First-principles data

| compound | symmetry | method | remark | alloy formation enthalpy from the P-3m1 parent compounds NaLiBe2Sb2 and NaAgBe2Sb2 [meV per atom] |
|---|---|---|---|---|
| Be4AgLiNa2Sb4 | C2/m | HSE | doubtful: it includes the strain energy of another functional's geometry | 3.295 |